formula	symmetry	system	method	remark	vertical emission energy if radiative (electron capture at charge +2) [eV]	vertical photoionization energy (electron release from charge +1) [eV]
monoclinic HfO2	P21/c	P on O's site, on the O site with 3 Hf neighbours at a mean 2.08 Å, net spin 1 μB at charge +2 and 0 μB at charge +1, in a metastable form at charge +1	HSE06	it has rearranged away from the named sites; one charge is never the lowest (negative U); such energies were too low in their lab check	2.09	4.04